DFT results

Hg-doped InAs (F-43m, 5.6×10²⁰ cm⁻³, 3.12% of In sites substituted), periodic array of neutral dopants, at the undoped r2SCAN+rVV10 lattice, no spin-orbit coupling
functional: HSE06 on r2SCAN geometries
remark: this method missed its lab check
upward shift of the absorption onset energy: 0.299 eV
hole optical effective mass: 0.446 m_e
Drude plasma frequency: 1.31 eV

AlCl3 adsorbed on Rh(100)
functional: r2SCAN+rVV10//rev-vdW-DF2
remark: the same calculation in rev-vdW-DF2 missed its lab check
E_ads (negative if bound): -2.83 eV
reaction energy of formation from solid aluminum, gaseous HCl and gaseous H₂: -5.95 eV